| formula | space group | theory | remark | result |
|---|---|---|---|---|
| In2Ir2Sr | I4/mmm | r2SCAN | - | volume 22.5 Å³ per atom |
| CaZn4 | I4/mmm | PBEsol | - | bulk modulus 63 GPa |
| AsBaO6Rh | P312 | r2SCAN+rVV10 | - | energy of formation -1.66 eV per atom |
| FeO6Rb2Ru | R3m | PBEsol | doubtful: the cell and its end members may not have kept one structure | energy of mixing from RbRuO3 and RbFeO3 in the R-3m structure -24.95 meV/atom |